CoNb<sub>5</sub>Ta<sub>4</sub> in P4/mmm, with the lattice vectors of Nb<sub>5</sub>Mo<sub>4</sub>Co | DFT-PBEsol | reflectance at 589 nm: 66.38 % | refractive index at 589 nm: 2.573 | extinction coefficient at 589 nm: 4.225 | refractive index at 193 nm: 1.281 | extinction coefficient at 193 nm: 3.277
MoSi<sub>2</sub>Zr<sub>2</sub> in P4/mbm, shear strain of +5.4% between the [110] and [001] directions | DFT-r2SCAN | reflectance at 589 nm: 53.13 % | refractive index at 589 nm: 3.708 | extinction coefficient at 589 nm: 3.079 | refractive index at 193 nm: 2.321 | extinction coefficient at 193 nm: 2.145
post-perovskite magnesium metagermanate in Cmcm, +2% equibiaxial strain in (100) | HSE06+BSE | reflectance at 589 nm: 10.29 % | refractive index at 589 nm: 1.945; vs expt.: unstrained MgGeO3 (phase not stated): refractive index = 1.755 (at 589 nm, middle principal value)
Hg<sub>2</sub>S<sub>3</sub>Sn<sub>2</sub>Te in Cm | OFR2 | reflectance at 589 nm: 43.27 % | refractive index at 589 nm: 3.609 | extinction coefficient at 589 nm: 2.050 | refractive index at 193 nm: 1.181 | extinction coefficient at 193 nm: 1.737